| crystal | symmetry | case | theory | result |
|---|---|---|---|---|
| ordered Cd<sub>0.8</sub>Hg<sub>0.2</sub>Se<sub>0.2</sub>Te<sub>0.8</sub> | I-4 | - | PET-MAD-S 1.6 (machine-learned potential) | atomic volume 34 Å3/atom |
| Cu<sub>3</sub>Ag | I4/mmm | lattice parameters set to Pd<sub>3</sub>Ag values | PBEsol | ρλ product along [001] 7.789 10⁻¹⁶ Ω m² |